Simulation summary

## Sr2SiGeO6 (space group Pmma, no. 51), 2 + 2 superlattice
r2SCAN results
hole eff. mass (directional harmonic avg.): 1.125 m0
median optical transition energy E_med: 11.31 eV

## MgCaSbI, nanosheet, two layers, parallel, I over Ca
HSEsol results
E_vac − E_CBM: 3.57 eV

## Ba2Ca2SeSTe2 (space group P-1), 2 + 2 superlattice
PET-OMAD-S (machine-learned potential) results
volume per atom: 32.1 Å^3/atom

## AuNiIr3 (space group P2/c, no. 13), 2 + 2 superlattice
r2SCAN results
mean nearest-neighbour (NN) distance of nickel for a coordination number of 12: 2.717 angstrom
mean nearest-neighbour (NN) distance of gold for a coordination number of 12: 2.747 angstrom

## GaInPt2Si2 (space group P-4m2, no. 115), 1 + 1 superlattice
PBEsol results
volume per atom: 17.6 Å^3/atom

## NbS2 (space group R3m)
r²SCAN+D3(BJ) results
formation energy from the elements: -1.28 eV/atom
lab value: NbS2 (phase not stated): formation enthalpy -356 kJ/mol (298.15 K)

## Nb2Ta2Co6AgIr (space group R3m), 1 + 1 superlattice
PBEsol results
formation energy from the elements: -0.10 eV/atom

## RbKAuP (space group Ama2)
PBEsol+D3(BJ) results
remark: doubtful: it includes the strain energy of another functional's geometry
formation energy from the elements: -0.44 eV/atom

## CuCo2Ti (space group P4/mmm, no. 123)
r2SCAN results
remark: doubtful
formation energy from the elements: -0.14 eV/atom

## NbS2H (space group R3m, no. 160)
rev-vdW-DF2 results
isotropic shear modulus μ (Hill approximation): 40.89 GPa
Young's modulus (Voigt–Reuss–Hill average): 101.3 GPa
elastic constant C11: 243.1 GPa
elastic constant C12: 75.17 GPa
elastic constant C13: 13.09 GPa
elastic constant C33: 56.11 GPa

## Ga2Te3 (space group I41md, no. 109)
HSE06 results
computed electronic band gap: 1.76 eV
lab value: Ga2Te3 (F-43m): band gap 1.3 eV

## RbCsH2Te2 (space group P21/m, no. 11), 2 + 2 superlattice
r²SCANh results
computed electronic band gap: 3.44 eV

## InGaAl2Sb2As2 (space group P222), 2 + 2 superlattice
r2SCAN results
calculated density: 5.935 g cm⁻³
mean NN distance: 2.691 angstrom
lattice parameter a: 3.125 angstrom
length of lattice vector b: 7.467 angstrom
cell length c: 15.15 angstrom
mean nearest-neighbour (NN) distance of antimony for a coordination number of 6: 2.952 angstrom

## TaSe2, nanosheet, two layers, parallel, Se over a deeper Se
HSEsol results
computed electronic band gap: 0.00 eV

## Cu2CaO3 (space group Pmmn, no. 59)
r2SCAN results
volume per atom: 12.2 Å^3/atom

## AuLa2LiO2Te2 (space group P-4m2, no. 115)
vdW-DF2 results
volume per atom: 24.0 Å^3/atom